Calculated properties

With r²SCAN, we obtain for SrNb2V2O11 [Cm, monoclinic] an index of refraction (polarization at polar angle 1° from z, azimuth 180° from x) of 2.014, an index of refraction (polarization at polar angle 89° from z, azimuth 0° from x) of 2.182 and a refractive index nb (E ∥ b) of 2.189.

With r²SCAN, we obtain for Sr2CuO2Cl [R-3m, rhombohedral] an energy above the hull (EAH) of 0.0 meV per atom, an atomization energy per atom of 4.80 eV atom⁻¹ and a mass density of 3.99 g/cc.

With r2SCAN with spin–orbit coupling, we obtain for hole carriers in N-Nb2O5 (remark: The holes are so heavy that they may hop rather than move in bands, which the calculation assumes) a Seebeck coefficient α for a doping density of 1e+18/cm³ at 600 K of 763 μV/K, a Seebeck coefficient α for a doping density of 1e+19/cm³ at 600 K of 565 μV/K, a Seebeck coefficient α for a doping density of 1e+20/cm³ at 600 K of 366 μV/K and a Seebeck coefficient α for a doping density of 1e+21/cm³ at 600 K of 160 μV/K.

Calculations on Cs3FeBr5 [I4/mcm] with r2SCAN+U+rVV10 (remark: without LO-TO splitting) yield a highest Γ-point phonon frequency of 248 cm^-1.

With r2SCAN+rVV10, we obtain for orthorhombic Ga2Se3 [Imm2, orthorhombic] (at 300 kelvin) a third-order force as a percentage of the second-order force for classical thermal displacements of 18, a percentage contribution of four-phonon processes to the scattering of heat-carrying phonons of 14 and a wave-like tunneling share of κL in percent of 1.

Calculations on Na2Si2O5 [P21/c, monoclinic] with r²SCAN yield a highest polar LO phonon frequency of 1172 cm^-1.

Calculations on GeO [Pca21] with r²SCAN yield a Kurtz–Perry effective second-harmonic generation coefficient dKP of 3.40 pm/V, a maximum SHG coefficient d for parallel pump and harmonic polarizations of 7.20 pm/V and a Miller coefficient of 0.048 pm/V.

With HSE06 with spin–orbit coupling, we obtain for conduction electrons in ordered Hf0.75Zr0.25O2 [P1, triclinic] a Seebeck coefficient α for a doping density of 1e+18/cm³ at 600 K of -760 μV/K, a Seebeck coefficient α for a doping density of 1e+19/cm³ at 600 K of -561 μV/K, a Seebeck coefficient α for a doping density of 1e+20/cm³ at 600 K of -365 μV/K and a Seebeck coefficient α for a doping density of 1e+21/cm³ at 600 K of -183 μV/K.